Calculated properties

We ran r2SCAN+rVV10 on the reaction HfCp2Me2 → C12H15Hf* + H* (by C-H scission; HfCp2Me2 = bis(cyclopentadienyl)dimethylhafnium) at a full inhibitor layer of aniline (bound by aniline → C6H6N* + ½ H2; 1.9 per nm²), less one molecule per cell, on clean Ru(0001) (supercell area of 1.57 nm²) and found that its Bader net atomic charge of the reacting Ru at the saddle point is 0.04 e, its Bader net atomic charge of the reacting C at the saddle point is -0.30 e and its Bader net atomic charge of the reacting H at the saddle point is 0.00 e.